Crystal & Space group & Functional & E_form [eV per atom] \\
\hline
Ba4As & Pm-3m, cubic & DFT-PBEsol & -0.44 \\